monoclinic Al3Cu2CoTaScLi (Pm), +1.6% biaxial strain in the (001) plane by DFT-r2SCAN => DOS near EF (about ±0.2 eV) 0.654 states/eV per atom, elastic strain energy 3.267 meV atom⁻¹, average in-plane stress (tensile positive) 2.043 GPa
monoclinic HgCu2GeSTe3 (Cm) by DFT-r2SCAN => DOS near EF (about ±0.2 eV) 0.041 states/eV per atom